{"compound": "ordered PbSe0.5S0.5", "space_group": "P4/mmm", "system": "(1+1) SL", "method": "PBEsol", "crystallographic density D_x [g cm⁻³]": 8.053, "nearest-neighbor distance averaged over all atoms [angstrom]": 3.002, "lattice constant a [angstrom]": 4.248, "lattice parameter c [angstrom]": 6.004, "mean Se–neighbor distance (6 nearest neighbors) [angstrom]": 3.003, "mean S–neighbor distance (6 nearest neighbors) [angstrom]": 3.003}
{"compound": "TaZn3", "space_group": "P-6m2", "method": "r2SCAN+SOC", "E_form [eV atom⁻¹]": 0.05}
{"compound": "Pb1 Sn1 W6", "space_group": "Pm-3", "system": "(1+1) SL", "method": "PBEsol", "calculated band gap [eV]": 0.00}
{"compound": "K2 Nb1 O6 Ta1", "space_group": "R3m", "system": "(1+1) SL", "method": "PBEsol", "energy at which optical absorption first reaches 10 per micrometre [eV]": 2.865, "real part of the complex refractive index at 589 nm": 2.663, "absorption index k at 589 nm": 0.001, "experiment": "KTa0.5Nb0.5O3 (alloy): refractive index 2.275 (film, at 488 nm)"}
{"compound": "D03 Fe3Ge", "method": "PET-OMat-S (machine-learned potential)", "E_form [eV atom⁻¹]": -0.10}
{"compound": "Li4SiGeTe6", "space_group": "Pmm2", "system": "1 + 1 superlattice", "method": "r2SCAN", "E_form [eV atom⁻¹]": -0.61}
{"compound": "Co1 Mo1 Pt2", "space_group": "Cmcm", "method": "PBEsol", "total magnetic moment per atom [μB/atom]": 0.18}
{"compound": "Al1 Ca2 La2 Zn2", "space_group": "R-3m", "system": "(2+2) SL", "method": "r2SCAN", "mean density of states in a window of roughly ±0.4 eV centred on E_F [states/eV per atom]": 0.960}
{"compound": "Ti4GaCuZn6", "space_group": "P2/c", "system": "2 + 2 superlattice", "method": "r2SCAN", "mean density of states in a window of roughly ±0.4 eV centred on E_F [states/eV per atom]": 0.446, "spin polarisation of the electronic states near the Fermi level [%]": 1.44, "highest spin magnetic moment among all atomic sites [Bohr magnetons]": 1.166}
{"compound": "Pt3Mg2In", "space_group": "P4/mmm", "method": "PET-OMat-S (machine-learned potential)", "stiffness matrix element C11 [GPa]": 136.5, "stiffness matrix element C12 [GPa]": 140.1, "stiffness matrix element C13 [GPa]": 95.20, "stiffness matrix element C33 [GPa]": 225.2, "stiffness matrix element C44 [GPa]": 61.46, "ω_max(Γ) of the simulation cell [cm⁻¹]": 329.2}
{"compound": "Nb1 Pd4", "space_group": "I4/m", "method": "r2SCAN", "E_form [eV atom⁻¹]": -0.37}
{"compound": "titanium(II) selenide (TiSe)", "space_group": "P-6m2", "method": "HSE06", "mean density of states in a window of roughly ±0.4 eV centred on E_F [states/eV per atom]": 0.168}
{"compound": "Fe3 Mo1", "space_group": "Cmcm", "method": "PBEsol", "E_form [eV atom⁻¹]": 0.07}
{"compound": "LaYAl2O6", "space_group": "P4/mmm", "system": "1 + 1 superlattice", "method": "HSE06", "cell volume per atom [Å³/atom]": 10.3}
{"compound": "Cd5 S1 Se1 Te4 Zn1", "space_group": "P3m1", "system": "(1+1) SL", "method": "PET-OMat-S+D3(BJ) (machine-learned potential)", "cell volume per atom [Å³/atom]": 30.9}
{"compound": "vanadium(IV) selenide (VSe2)", "space_group": "P-3m1", "method": "r2SCAN+D3(BJ)", "remark": "doubtful", "cell volume per atom [Å³/atom]": 20.3}